barium cobalt germanide (BaCo2Ge) in No. 194 was studied in SevenNet-l3i5 (machine-learned potential), where its compression modulus equals 81 GPa. Within r²SCAN, niobium germanide (NbGe2) in No. 62 is found to have a compression modulus of 143 GPa. Zn2SnAs3 in Cm was studied in MACE-MPA-0 (machine-learned potential), where its compression modulus equals 53 GPa. Within SevenNet-0 (machine-learned potential), rubidium magnesium antimonide (RbMg4Sb3) in No. 123 is found to have a compression modulus of 18 GPa. scandium rhodium gold boride (Sc2Rh4Au2B) in No. 139 was studied in GGA-PBEsol, where its compression modulus equals 198 GPa. Within PET-OMAD-S (machine-learned potential), the Li-Nb-Ir-Al compound LiNbIrAl in No. 216 is found to have a compression modulus of 162 GPa. Within rVV10, C14H10Bi4 in No. 2 (remark: doubtful: the k-mesh, or the interpolation on it, may be too coarse) is found to have a compression modulus of 19 GPa. Within GGA-PBEsol, Zn2SbFe3O8 in No. 166 is found to have a compression modulus of 163 GPa. C5H8Cl8V2O5 in P21/c (on the lattice of C5H8Cl8Nb2O5) was studied in rVV10, where its compression modulus equals 7 GPa. Within GGA-PBEsol, PbZrO3 in P21/m is found to have a compression modulus of 103 GPa. In experiments on PbZrO3 (orthorhombic (I), Pbam), the bulk modulus is 154 GPa (K0' fixed at 4, Birch-Murnaghan fit, X-ray diffraction). Within MACE-MPA-0 (machine-learned potential), FeCo3Ni3 in Cm is found to have a compression modulus of 196 GPa. Within MACE-MPA-0 (machine-learned potential), CaYPd5AsP in No. 99 is found to have a compression modulus of 104 GPa.